First-principles data

Calculations on the potassium copper sulfide K5CuS3 [P-62m, hexagonal] with r2SCAN meta-GGA (remark: doubtful) yield a hole effective mass (harmonic mean over directions) of 5.313 m_0. Calculations on the indium aluminum phosphide In5AlP6 [Pm, monoclinic] with DFT (PBE) yield a hole effective mass (harmonic mean over directions) of 0.150 m_0. Calculations on the hafnium zirconium titanium oxide HfZrTi2O8 [P422, tetragonal] with SCAN (remark: doubtful) yield a hole effective mass (harmonic mean over directions) of 2.705 m_0. With GLLB-SC, we obtain for PbSnF2I2 [P4mm, tetragonal] a hole effective mass (harmonic mean over directions) of 1.169 m_0. Calculations on cubic PbZrO3 [Pm-3m, cubic] with SCAN (remark: doubtful) yield a hole effective mass (harmonic mean over directions) of 1.587 m_0. Calculations on Hf3ZrS4Se4 [P3m1] (+2.4% biaxial strain in the (0001) plane) with PBE+D3(BJ) yield a hole effective mass (harmonic mean over directions) of 0.588 m_0, a strain energy Es of 11.73 meV/atom and an average in-plane normal stress (+ tensile, − compressive) of 3.352 GPa. Calculations on the scandium zinc aluminum oxide ScZnAlO4 [R3m, rhombohedral] (-1% biaxial strain in the (0001) plane) with DFT (PBEsol) (remark: doubtful) yield a hole effective mass (harmonic mean over directions) of 1.786 m_0. Calculations on trigonal Se [P3121] (+2% uniaxial strain along [11-20]) with r2SCAN+D3(BJ) (remark: doubtful) yield a hole effective mass (harmonic mean over directions) of 0.395 m_0. In the lab, unstrained Se (trigonal, P3121) shows a hole mass of 1.4 m_e (density-of-states). With DFT (PBE), we obtain for GeZr3O8 [P-4m2, tetragonal] a hole effective mass (harmonic mean over directions) of 1.245 m_0. Calculations on the lanthanum niobium oxide LaNbO4 [Pmc2_1, orthorhombic] with PBEsol+U yield a hole effective mass (harmonic mean over directions) of 1.251 m_0. Calculations on Li2ScAsS4 [C2/m] with r2SCAN meta-GGA yield a hole effective mass (harmonic mean over directions) of 0.701 m_0. Calculations on Sr3AsSb [Pm-3m, cubic] (at 1 GPa) with DFT (PBEsol) (remark: doubtful: the gap is so narrow that the bands may be inverted) yield a hole effective mass (harmonic mean over directions) of 0.066 m_0.